DFT results

compound	symmetry	functional	shear modulus μ [GPa]	modulus of elasticity [GPa]
K₂ZnH₄	Pnma, no. 62	DFT-r2SCAN	13	32